Task: estimate the DD-PBE0 on HSE06 geometries result for N on O's site next to a vacancy of O in α-Al2O3 in R-3c (charge 0, spin 1/2, about C1 symmetry, nucleus: Al with 5 O at 1.87 to 2.04 Å and 1 N at 1.88 Å, 5.76 Å from the atom with the most spin).
Answer: quadrupole coupling eQVzz/h of ²⁷Al -7.33 MHz and net spin on the atom (in its Voronoi cell) 0.008 electrons